1. Ca1 Ge1 Pt1 Zn2 [Imm2]: r2SCAN meta-GGA mean Bader charge (Ca) 1.43 e, mean Bader charge (Pt) -1.15 e, mean Bader charge (Zn) 0.05 e, mean Bader charge (Ge) -0.39 e
2. Al4 Au2 Ba1 [Pnma]: r2SCAN meta-GGA mean Bader charge (Ba) 1.22 e, mean Bader charge (Au) -3.06 e, mean Bader charge (Al) 1.23 e
3. Sb2 Sr1 Zn1 [Pnma]: r²SCAN+rVV10 mean Bader charge (Sr) 1.40 e, mean Bader charge (Zn) 0.28 e, mean Bader charge (Sb) -0.84 e
4. CaIrZnIn [Cmc21]: r2SCAN meta-GGA mean Bader charge (Ca) 1.39 e, mean Bader charge (Ir) -1.54 e, mean Bader charge (Zn) 0.06 e, mean Bader charge (In) 0.10 e
5. C4 Sc3 Zn1 [Immm]: r2SCAN meta-GGA mean Bader charge (Sc) 1.64 e, mean Bader charge (Zn) 0.19 e, mean Bader charge (C) -1.28 e
6. Co2 Ni1 Pa1 [P4/mmm]: r2SCAN meta-GGA mean Bader charge (Pa) 1.13 e, mean Bader charge (Co) -0.36 e, mean Bader charge (Ni) -0.42 e
7. Ca1 P2 Pt5 [Immm]: r2SCAN meta-GGA mean Bader charge (Ca) 1.48 e, mean Bader charge (Pt) -0.36 e, mean Bader charge (P) 0.16 e
8. B2 O6 Pa1 Rb2 [R-3m]: r2SCAN meta-GGA mean Bader charge (Rb) 0.86 e, mean Bader charge (Pa) 2.73 e, mean Bader charge (B) 2.41 e, mean Bader charge (O) -1.54 e
9. Na1 P1 Sn1 [P63mc]: r²SCAN+rVV10 mean Bader charge (Na) 0.83 e, mean Bader charge (Sn) 0.35 e, mean Bader charge (P) -1.19 e
10. Ta2WMo [P4/mmm]: r2SCAN meta-GGA mean Bader charge (Ta) 0.63 e, mean Bader charge (W) -0.73 e, mean Bader charge (Mo) -0.53 e
11. Bi4 O18 Sr2 Ti5 [P1]: r2SCAN meta-GGA mean Bader charge (Sr) 1.63 e, mean Bader charge (Bi) 1.98 e, mean Bader charge (Ti) 2.31 e, mean Bader charge (O) -1.26 e
12. In1 Mg2 Sn1 Sr1 [I4mm]: r2SCAN meta-GGA mean Bader charge (Sr) 1.39 e, mean Bader charge (Mg) 1.40 e, mean Bader charge (In) -1.99 e, mean Bader charge (Sn) -2.20 e
13. La8ZnBi5 [I-4]: r²SCAN+rVV10 mean Bader charge (La) 1.25 e, mean Bader charge (Zn) -1.71 e, mean Bader charge (Bi) -1.67 e
14. C2 Mg1 S1 Sc4 [P-6m2]: r2SCAN meta-GGA mean Bader charge (Sc) 1.64 e, mean Bader charge (Mg) -0.68 e, mean Bader charge (C) -2.25 e, mean Bader charge (S) -1.40 e
15. Au5 Ca4 Ge2 [P2/m]: r2SCAN meta-GGA mean Bader charge (Ca) 1.43 e, mean Bader charge (Au) -0.87 e, mean Bader charge (Ge) -0.68 e
16. Mn6 Nb1 Ti5 [Immm]: r2SCAN meta-GGA mean Bader charge (Ti) 1.14 e, mean Bader charge (Nb) 0.46 e, mean Bader charge (Mn) -1.03 e
17. Ce3PrNd2N6 [C2/m]: r2SCAN meta-GGA mean Bader charge (Ce) 1.84 e, mean Bader charge (Pr) 1.73 e, mean Bader charge (Nd) 1.74 e, mean Bader charge (N) -1.79 e
18. C2H8I3NSn [Pna21]: r²SCAN+rVV10 mean Bader charge (N) -1.09 e, mean Bader charge (H) 0.17 e, mean Bader charge (Sn) 0.95 e, mean Bader charge (C) 0.24 e, mean Bader charge (I) -0.57 e
19. Ir4 La1 Zn1 [P-6m2]: r2SCAN meta-GGA mean Bader charge (La) 1.68 e, mean Bader charge (Ir) -0.52 e, mean Bader charge (Zn) 0.39 e
20. B6 Ca2 Ni3 [Cmmm]: r2SCAN meta-GGA mean Bader charge (Ca) 1.39 e, mean Bader charge (Ni) -0.07 e, mean Bader charge (B) -0.43 e
21. SrIn2 [P63/mmc]: r2SCAN meta-GGA mean Bader charge (Sr) 1.32 e, mean Bader charge (In) -0.66 e
22. Mo3 S2 Se4 Te2 W1 [P3m1]: r²SCAN+rVV10 mean Bader charge (W) 0.65 e, mean Bader charge (Mo) 1.16 e, mean Bader charge (Te) -0.30 e, mean Bader charge (Se) -0.54 e, mean Bader charge (S) -0.70 e
23. sodium trithiophosphate (Na3POS3) [Cmc21]: r2SCAN meta-GGA mean Bader charge (Na) 0.87 e, mean Bader charge (P) 2.31 e, mean Bader charge (O) -1.58 e, mean Bader charge (S) -1.12 e
24. C10H14 [P21/c]: r²SCAN+rVV10 mean Bader charge (C) -0.02 e, mean Bader charge (H) 0.02 e
25. Mn7 O12 Pr1 [C2/m]: r²SCAN+U mean Bader charge (Pr) 2.24 e, mean Bader charge (Mn) 1.81 e, mean Bader charge (O) -1.24 e
26. As1 Co1 V1 [P-62m]: r2SCAN meta-GGA mean Bader charge (V) 1.12 e, mean Bader charge (Co) -0.14 e, mean Bader charge (As) -0.98 e
27. Cs1 Rh1 S2 [R-3m]: r2SCAN meta-GGA mean Bader charge (Cs) 0.77 e, mean Bader charge (Rh) 0.59 e, mean Bader charge (S) -0.68 e
28. tricopper silicide (Cu3Si) [Pmm2]: r2SCAN meta-GGA mean Bader charge (Cu) -0.02 e, mean Bader charge (Si) 0.05 e
29. Mg8 Ni1 Sn2 [Immm]: r2SCAN meta-GGA mean Bader charge (Mg) 1.40 e, mean Bader charge (Ni) -5.08 e, mean Bader charge (Sn) -3.08 e
30. Mo1 S1 Te1 [R3m]: r²SCAN+rVV10 mean Bader charge (Mo) 1.00 e, mean Bader charge (Te) -0.23 e, mean Bader charge (S) -0.76 e
31. BaPt2ZnIn [I-4m2]: r2SCAN meta-GGA mean Bader charge (Ba) 1.31 e, mean Bader charge (Pt) -1.14 e, mean Bader charge (Zn) 0.38 e, mean Bader charge (In) 0.60 e
32. Al1 La2 Sn2 [Immm]: r2SCAN meta-GGA mean Bader charge (La) 1.33 e, mean Bader charge (Al) 0.14 e, mean Bader charge (Sn) -1.40 e